Computed values

* 4H-SiC, nearest-neighbor Si(C)–F(i) pair, 4H polytype, charge 0, spin 1/2, on the hexagonal site of C, about Cs symmetry, nucleus: Si with 3 C at 1.84 to 1.86 Å and 1 Si at 2.24 Å, 2.24 Å from the atom with the most spin: PBEsol on HSE06 geometries (remark: this charge is never the stable one; the isotropic part lacks core polarization) isotropic ²⁹Si hyperfine coupling a -83.8 MHz, axial ²⁹Si hyperfine coupling b (A∥ = a + 2b) -32.4 MHz
* Si-I, nearest-neighbor S(Si)–Te(Si) pair, charge +1, spin 1/2, about Cs symmetry, nucleus: Si with 4 Si at 2.35 to 2.36 Å, 3.87 Å from the atom with the most spin: r²SCAN on HSE06 geometries (remark: probably depends on the cell's size; sensitive to the k-mesh; the isotropic part lacks core polarization) isotropic ²⁹Si hyperfine coupling a -17.4 MHz, axial ²⁹Si hyperfine coupling b (A∥ = a + 2b) -0.72 MHz